Within hybrid DFT (HSE06), Cl_O in zircon gadolinium vanadate (on 1 of 24 sublattice sites) is found to have a calculated gap between filled and empty levels of 2.624 eV, a net spin moment of the cell of 43 μB and a largest spin moment on one atom of 6.951 μB.
Within hybrid DFT (HSE06), a neutral In interstitial in MgInBi [F-43m] (24-atom cell) is found to have a calculated gap between filled and empty levels of 0.000 eV.
Within DFT (r2SCAN), orthorhombic CaCuPd3Zn2 [Fmm2] is found to have a volume of 16.0 Å³/atom.
Within PET-OMat-S (machine-learned potential), triclinic Mn3Fe6Co4Ni2 [P-1] is found to have a volume of 10.8 Å³/atom.
trigonal Ba3CaRu2O9 [P-3m1] was studied in LAK, where its density of states within about 0.4 eV of the Fermi level equals 0.621 states/eV per atom.
rhombohedral AgTlO2 (11-20) [R-3m] (12.0 Å slab) was studied in DFT (r2SCAN), where its surface energy equals 0.62 J/m2.
Within MGGAC, the (110) surface of PtPdCu2 [Fm-3m] (4.2 Å film) is found to have a density of states within about 0.2 eV of the Fermi level of 1.075 states/eV per atom.
tetragonal YSc4 (110) [I4/mmm] (4.7 Å slab) was studied in HISS, where its work function equals 2.54 eV.
Within DFT (r2SCAN), neutral Mo_Ta (site 4 of 5) in orthorhombic Ta7Mo [Pmmm] (cell size N_atoms = 32) is found to have a largest shift of a host atom of 0.056 Å.
A neutral Ga-on-In antisite (site 5 of 6) in ScIn6GaN8 [Pm] (32-atom cell, from the pure elements) was studied in DFT (LDA) (remark: doubtful: it includes the strain energy of another functional's geometry), where its formation energy equals -0.77 eV.
Within DFT-PBEsol, monoclinic Hf3Zr2Ti2N7 (001) [C2/m] (13.9 Å slab) is found to have a surface energy of 2.43 J/m2.
The (110) surface of Zr2Cu [I4/mmm] (4.5 Å film) was studied in DFT (r2SCAN), where its surface energy equals 1.78 J/m2.
Within optPBE-vdW, orthorhombic Si2CGe [Pmc2_1] is found to have a density of states within about 0.4 eV of the Fermi level of 0.083 states/eV per atom.
Within r²SCAN+D3(BJ)-ATM, monoclinic SnGe [P2_1] is found to have a volume of 25.5 Å³/atom.
Within DFT-PBEsol, Rh2AgZn3 [Cmmm] is found to have a volume of 13.7 Å³/atom.
Within MACE-MPA-0 (machine-learned potential), monoclinic Al2AsSb [Pm] is found to have a formation energy of -0.29 eV/atom.
monoclinic Ge3Se4 [C2/m] was studied in DFT (r2SCAN), where its lattice constant a equals 14.50 Å, its lattice constant b equals 3.759 Å, its lattice constant c equals 6.592 Å, its density equals 5.504 g/cm³, its mean distance to the nearest neighbour equals 2.637 Å and its β of the conventional cell equals 116.3 °.
Within DFT (r2SCAN), the (010) surface of RuB [Immm] (7.4 Å film) is found to have a surface energy of 3.25 J/m2.
monoclinic zirconium disulfide (100) [P2_1/m] (19.2 Å slab) was studied in DFT (LDA), where its calculated band gap equals 0.97 eV. Experimentally, bulk ZrS2 (phase not stated) has a band gap of 1.68 eV (single crystal, 298 K, indirect, E perpendicular to c, optical transmission).
The (100) surface of AlAsO4 [Cmmm] (15.0 Å film) was studied in HSE12 (remark: doubtful: it includes the strain energy of another functional's geometry), where its surface energy equals 2.83 J/m2.
Sn substituting for Sb (site 6 of 8) in In3GaSb4 [Cm] (1 in 24) was studied in DFT (LDA), where its calculated gap between filled and empty levels equals 0.000 eV.
monoclinic NaLi3Mn2Br4Cl4 [Pm] was studied in DFT (r2SCAN), where its volume equals 22.9 Å³/atom.
Within hybrid DFT (HSE06), Ta3V3RhNi [R3] is found to have a volume of 14.7 Å³/atom.
tetragonal Zr2BiO2 (101) [I4/mmm] (10.6 Å slab) was studied in DFT (LDA), where its density of states within about 0.2 eV of the Fermi level equals 0.418 states/eV per atom.